compound & space group & system & functional & result \\
\hline
Li$_{2}$S$_{4}$Sn$_{3}$ & R-3m & - & r²SCAN+rVV10 & modulus of elasticity in shear 28 GPa; elastic modulus 71 GPa \\
CaCuAs & P-6m2 & - & HSE & calculated band gap 0.00 eV \\
InSiZn$_{3}$ & Pm & - & r²SCAN & crystal density 6.23 g/cm^3; formation energy with respect to competing phases 53 meV per atom; cohesive energy (E$_{coh}$) 2.25 eV/atom; electronic density of states at the Fermi level N(E$_{F}$) 0.29 per eV per atom \\
N$_{5}$NbNiTi$_{2}$ & P2$_{1}$ & - & r²SCAN & ΔE$_{f}$ -1.05 eV/atom \\
Mg3Sb2S & P-6m2 & - & rev-vdW-DF2 & average volume per atom 28.8 Å³/atom \\
As$_{5}$Rh$_{3}$W & P2$_{1}$ & - & r²SCAN+rVV10 & average volume per atom 16.4 Å³/atom \\
ZrTiVMn3 & P-3m1 & (01-12) surface & r²SCAN & E$_{surf}$ 2.20 J/m^2 \\
GaO$_{5}$Sc$_{2}$Ti & P2/c & - & r²SCAN+U & maximum on-site magnetic moment 0.61 μ_B; magnetization 0.00 T; absolute value of the spin polarization at E$_{F}$ 0.00 %; lowest energy among non-FM spin configurations, referenced to FM -133 meV per magnetic atom \\
Gd2MgO4 & Pbam & - & r²SCAN & crystal density 7.45 g/cm^3; formation energy with respect to competing phases 136 meV per atom; cohesive energy (E$_{coh}$) 6.39 eV/atom \\
Ag$_{5}$S$_{3}$ & P2$_{1}$/c & - & r²SCAN+rVV10 & crystal density 6.84 g/cm^3; formation energy with respect to competing phases 29 meV per atom; cohesive energy (E$_{coh}$) 3.21 eV/atom \\
N$_{4}$Nb$_{5}$ & Cm & - & r²SCAN & crystal density 7.82 g/cm^3; formation energy with respect to competing phases 154 meV per atom; cohesive energy (E$_{coh}$) 6.79 eV/atom; electronic density of states at the Fermi level N(E$_{F}$) 0.29 per eV per atom \\
Ga$_{2}$Mo$_{4}$Ti & Pmm2 & - & r²SCAN & ΔE$_{f}$ -0.26 eV/atom \\